At the PET-OMat-S (machine-learned potential) level, In5NAs4 in I-4m2, no. 119 shows an atomic volume of 26.4 A^3/atom.